[PBE0-D3(BJ)//ωB97X-D3(BJ)] gas-phase electron-impact dissociative ionization SiF₃I + e⁻ → I⁺ + SiF₃ + 2e⁻ (remark: not checked against measurements): thermochemical threshold at 0 K = 13.70 eV
[B2GP-PLYP-D3(BJ)//ωB97X-D3(BJ)] the gas-phase dissociative ionization e⁻ + ZrCpBr → ZrBr⁺ + Cp + 2 e⁻ (remark: not checked against measurements): thermochemical threshold at 0 K = 11.63 eV
[CCSD(T)//ωB97X-D3(BJ)] process e⁻ + W(CO)₂(NO) → W(CO)(NO)⁻ + CO (DEA, gas phase) (remark: not checked against measurements; some of this molecule's thresholds have a large triples correction): thermochemical threshold at 0 K = -0.24 eV
[PBE0-D3(BJ)//ωB97X-D3(BJ)] gas-phase dissociative electron attachment e⁻ + SiMe3(OEt) → SiMe2(OEt) + CH3⁻ (remark: not checked against measurements): thermochemical threshold at 0 K = 3.90 eV
[r2SCAN-D4//ωB97X-D3(BJ)] gas-phase dissociative electron attachment e⁻ + Sn(NMe2)2 → Sn(NMe2) + NMe2⁻ (remark: not checked against measurements): thermochemical threshold at 0 K = 1.94 eV
[r2SCAN-D4//ωB97X-D3(BJ)] the gas-phase dissociative electron attachment e⁻ + SnCl2(PMe3) → SnCl(PMe3) + Cl⁻ (remark: not checked against measurements): thermochemical threshold at 0 K = 0.43 eV
[PBE0-D3(BJ)//ωB97X-D3(BJ)] electron-impact cracking of BCl(OH₂) gas to BCl⁺ + H₂O + 2e⁻ (remark: not checked against measurements): thermochemical threshold at 0 K = 9.84 eV
[ωB97M-V//ωB97X-D3(BJ)] gas-phase dissociative ionization e⁻ + Zn(NEt2) → Zn⁺ + NEt2 + 2 e⁻ (remark: not checked against measurements): thermochemical threshold at 0 K = 9.82 eV
[CCSD(T)//ωB97X-D3(BJ)] gas-phase dissociative electron attachment e⁻ + SiH(NMe2) → SiH + NMe2⁻ (remark: not checked against measurements): thermochemical threshold at 0 K = 3.60 eV
[PBE0-D3(BJ)//ωB97X-D3(BJ)] gas-phase dissociative electron attachment e⁻ + TiCpH2 → TiH2⁻ + Cp (remark: not checked against measurements; a ground state's spin is unsure): thermochemical threshold at 0 K = 3.37 eV
[CCSD(T)//ωB97X-D3(BJ)] gas-phase dissociative ionization e⁻ + Rh(allyl)(CO) → Rh(allyl) + CO⁺ + 2 e⁻ (remark: not checked against measurements): thermochemical threshold at 0 K = 15.93 eV
[r2SCAN-D4//ωB97X-D3(BJ)] gas-phase dissociative electron attachment e⁻ + MeN=CH2 → CH2NCH2 + H⁻, parent molecule: N-methylmethanimine (remark: not checked against measurements): thermochemical threshold at 0 K = 2.76 eV